First-principles data

MgHg₃As₁₆ [P-1, No. 2], temperature: 600, carriers: electrons, doping: 19 | r2SCAN | thermoelectric power factor (PF) anisotropy ratio, best/worst axis, with electron doping optimised for the best axis (AMSET, T = 600 K) 2.4 | maximum figure of merit zT under electron doping at 600 K using an assumed lattice thermal conductivity 1.14 | electron deformation potential 1.4 eV | ε_∞ (AMSET input) 15.2 | static relative permittivity supplied to AMSET 21.3 | effective polar optical phonon energy ħω_po 8 meV
Sb2TeSe2 [Pnma], temperature: 600, carriers: electrons, doping: 19 | r2SCAN | thermoelectric power factor (PF) anisotropy ratio, best/worst axis, with electron doping optimised for the best axis (AMSET, T = 600 K) 4.2 | maximum figure of merit zT under electron doping at 600 K using an assumed lattice thermal conductivity 0.55 | electron deformation potential 2.3 eV | ε_∞ (AMSET input) 16.0